Calculated properties

Task: estimate the r2SCAN meta-GGA result for Zn on Al's site next to a vacancy of Al in alpha-Al2O3 (space group R-3c) (remark: Zn_Al–v_Al(+2) can rearrange into a lower defect; Zn_Al–v_Al(+1) can rearrange into a lower defect; Zn_Al–v_Al can rearrange into a lower defect).
Answer: (2+/+) thermodynamic transition level above the valence band edge -0.07 eV